With r2SCAN+rVV10, we obtain for the strontium lead sulfide SrPbS2 [I4_1/amd, No. 141] a formation enthalpy of -1.6 eV per atom.
Calculations on K2AuNbO4 [Amm2] with r2SCAN+rVV10 yield a magnetic moment per atom of 0.0 μB/atom.
Calculations on GaSb (gallium(III) antimonide) with r2SCAN with spin-orbit coupling yield a split-off energy Δ0 at the VBM in r²SCAN of 0.703 eV, a valence-band-edge spin splitting calculated with r²SCAN of 0.000 meV, a r2SCAN spin splitting at the conduction band minimum of 0.000 meV, a r2SCAN Rashba coefficient αR at the CBM of 0.00 eV Å and a valley splitting energy at the top of the valence band with the r2SCAN meta-GGA of 0.000 meV.
With PET-MAD, Reuss's bound at 300 K, on a structure that the potential relaxed and DFT didn't, we obtain for the potassium copper indium sulfide KCuIn2S4 [I-4m2, No. 119] a MLFF Reuss bound on the bulk modulus at T = 300 K of 43.8 GPa.
Calculations on Zr2MoTc3 [P63/mmc] with DFT-PBE yield a magnetic moment per atom of 0.0 μB/atom.
Calculations on ZrRhCu2 intermetallic [I4/mmm, No. 139] with DFT-r2SCAN yield a volumetric mass density of 9.23 g/cc, a signed distance to the hull of all other phases (positive above) of 2 meV atom⁻¹, an E_coh of 5.17 eV per atom and a DOS at the Fermi level of 0.33 per eV per atom.
With r2SCAN+rVV10, we obtain for the lithium tin bromide LiSn2Br5 [C2/c, No. 15] a magnetic moment per atom of 0.0 μB/atom.
Calculations on MgAgGa intermetallic [Pnma, No. 62] with DFT-r2SCAN yield a V/N of 18 Å³ per atom.
Calculations on V2Re2FeSi [Cmmm] with DFT-r2SCAN yield a maximum atomic magnetic moment μ_max of 1.74 μ_B, a saturation magnetic polarisation Js of 0.00 T, a magnitude of the spin polarisation of the Fermi-level density of states of 0.0 % and a FM stabilisation energy against the most favourable competing order of -63 meV per magnetic atom.
With r2SCAN+rVV10, we obtain for the niobium carbide Nb6C7 [P-3m1, No. 164] a maximum plasma frequency over all directions of 3.90 eV and a difference between the maximum and minimum plasma frequencies of 1.48 eV.
With r2SCAN+D4, we obtain for ScO(OH)·H2O [Pmn2_1, No. 31] a volumetric mass density of 2.15 g/cc. Measurements on Sc(OH)3 (Im-3) find a density of 2.65 g/cm³.
Calculations on the barium lead aluminum oxide BaPbAl4O8 [Imm2, No. 44] with DFT-HSE06 yield a theoretical direct band gap of 5.72 eV, a volumetric mass density of 4.89 g/cc and a signed distance to the hull of all other phases (positive above) of 11 meV atom⁻¹.
With PBEsol, quasi-harmonic to first order, we obtain for ScB2C2 [Pmc2_1, No. 26] a PBEsol coefficient of linear thermal expansion (CLTE) at 300 K, averaged over the three axes of 4.7 ×10⁻⁶ K⁻¹, a mean linear CTE (300–1000 K, PBEsol) of 6.5 ×10⁻⁶ K⁻¹, a PBEsol Grüneisen parameter γ at 300 K of 1.03 and a thermal pressure coefficient αK_T at 300 K (PBEsol) of 2.40 MPa/K.
With DFT-HSE06, we obtain for Ge7Sb2Se10 [Cm, No. 8] a theoretical band gap of 0.5 eV.
With r2SCAN+D4, we obtain for RhPt2Bi3 [P3m1] a volumetric mass density of 13.33 g/cc, a signed distance to the hull of all other phases (positive above) of 137 meV atom⁻¹ and a DOS at the Fermi level of 0.56 per eV per atom.
Calculations on PbO [C2/c] with r2SCAN+rVV10 yield a theoretical band gap of 2.3 eV. Experiment gives PbO (phase not stated) a band gap of 1.9 eV (298 K).
With DFT-HSE06, we obtain for GaNH2I2 [P2_12_12_1, No. 19] a theoretical direct band gap of 4.24 eV.
Calculations on the magnesium iridium hydride Mg2IrH3 [Fmm2, No. 42] with DFT-r2SCAN yield a volumetric mass density of 6.00 g/cc, an E_coh of 3.27 eV per atom and a DOS at the Fermi level of 0.133 per eV per atom.
Calculations on BiAl3Zn2Ba4K [P3m1, No. 156] with DFT-r2SCAN yield a bulk resistivity at room temperature of 58 uOhm cm.
Calculations on In6Te2Se7 [Cm, No. 8] with r2SCAN+rVV10, averaged at 300 K yield an avg. mh* of 1.526 mₑ.
With r2SCAN+rVV10, we obtain for the aluminum chromium telluride AlCrTe2 [I-42d, No. 122] a maximum atomic magnetic moment μ_max of 3.98 μ_B, a saturation magnetic polarisation Js of 0.00 T and a FM stabilisation energy against the most favourable competing order of -81 meV per magnetic atom.
Calculations on the tin arsenide SnAs3 [R-3m, No. 166] with DFT-r2SCAN yield a V/N of 24 Å³ per atom.
Calculations on the cesium cerium fluoride Cs2CeF6 [Fm-3m, No. 225] with DFT-PBEsol yield a formation enthalpy of -3.3 eV per atom.
With DFT-HSE06, we obtain for P2O3 (phosphorus(III) oxide) [Fdd2, No. 43] a magnetic moment per atom of 0.0 μB/atom.